| crystal | space group | theory | result |
|---|---|---|---|
| MnCo₅Ga₆ | Immm | r2SCAN | largest atomic magnetic moment 3.36 Bohr magnetons; spontaneous magnetization 0.00 T; magnitude of the spin polarization at the Fermi level 0.00 %; ferromagnetic stabilization energy relative to the lowest competing magnetic order -17 meV per magnetic atom |
| Ge₂Te₃ | P-31m | r2SCAN | crystallographic density D_x 4.79 g/cm3; decomposition energy (negative if stable) 9 meV per atom; cohesive energy E_c 2.96 eV/atom |